Computed values

Crystal	Space group	Case	Theory	Remark	Result
SnPb4Se5	I4/mmm	-	PET-OMat-S (machine-learned potential)	-	volume 29.6 Å³/atom
NiIr2	-	(0001) surface slab, thickness ≈ 13 Å, indexed as {111} in the underlying cubic cell, Rh substituted for the outermost Ir	RPBE	-	net moment 0.39 μB/atom
In4TeSe2S	P3m1	P substituting for Se (site 2 of 2), 12.5% P	PBE+D3(BJ)	doubtful: the moment doesn't fit the electron count, so bands are partly filled on this k-mesh	calculated gap between filled and empty levels 0.000 eV
B20 MnSi	-	(001) surface, t_film = 11.2 Å	DFT (LDA)	doubtful: it includes the strain energy of another functional's geometry	surface energy 2.77 J/m2